DFT results

gas-phase dissociation RuH2F2⁺ (rearranged) → RuH2F⁺ (rearranged) + F by ωB97M-V//ωB97X-D3(BJ) (remark: not checked against measurements) => ΔE_diss(0 K) 4.06 eV
gas-phase dissociation Rh(C5Me5)(C2H4)⁻ → Rh(C2H4) + C5Me5⁻ by ωB97M-V//ωB97X-D3(BJ) (remark: not checked against measurements) => ΔE_diss(0 K) 2.66 eV